Formula & Symmetry & Case & Functional & Remark & D(E) averaged from about 0.2 eV below to about 0.2 eV above E_F [states/eV per atom] \\
\hline
Ru5Ni2 & R-3m & (11-20) surface, 4.0 Å slab & DFT-PBEsol & - & 1.434 \\
Y4AgIn & P4/mmm & (110) surface, 10.0 Å slab & DFT-PBEsol & - & 1.306 \\
PtPd3Au2 & P4/mmm & - & r²SCAN+SOC & - & 1.073 \\
Y3Ni2AuIn3 & P-62m & (10-10) surface, 19.5 Å slab & DFT-PBEsol & doubtful & 0.731 \\
WSnS4 & Cm & 2D form, number of layers: 3 & r²SCAN+rVV10 & - & 0.257 \\
PdPb2 & - & thin (100)-oriented layer, ca. 14 Å thick, outermost lead exchanged for tin & DFT-HSE06 & doubtful & 0.464 \\
Nb8Sn & I4/mmm & (100) surface, 9.8 Å slab & r²SCAN+SOC & - & 1.138 \\
RhZn2Ga & P6_3/mmc & (0001) surface, 11.9 Å slab & HSE12s & - & 0.427 \\